Calculated properties

Ge(111), with one H on each top Ge atom, etch step (*Ge)3GeI + HI(g) → (*Ge)2GeI2 + *GeH (HI breaking the Ge-Ge back bond), 1.25 nm² cell / HSE06-D3(BJ)//r2SCAN+rVV10 (remark: not checked against measurements) / E_ads before reaction (negative = bound): -0.34 eV / lowest reaction energy found among the sites, separated reactants to product: 0.55 eV
α-cristobalite SiO2(101) with 4.9 single silanols per nm², reaction O-SiHMe2* + O3 → O-SiMe2(OOOH)* (oxidant's insertion; following O-H* + SiH2Me2 → O-SiHMe2* + H2; the grafted Si is bonded to one O of the surface), 1.63 nm² cell / ωB97M-V//r2SCAN+rVV10 (remark: not checked against measurements) / E_ads before reaction (negative = bound): -0.32 eV / reaction energy with the separated reactants as the zero of energy, to the product: -4.13 eV / energy of the product at the best site found, relative to the separated reactants: -4.32 eV
otherwise hydrogen-covered silicon (001)-(2×1) surface with SB steps in the rebonded configuration, reaction SbH3(g) → SbH2* + H* (dissociative adsorption) at the two atoms of the upper terrace's last dimer (bare Si and bare Si), slab model with a 4.73 nm² lateral cell / HSE06-D3(BJ)//r2SCAN+rVV10 with a CCSD(T) cluster correction (remark: not checked against measurements) / E_ads before reaction (negative = bound): -0.23 eV / reaction energy with the separated reactants as the zero of energy, to the product: -2.62 eV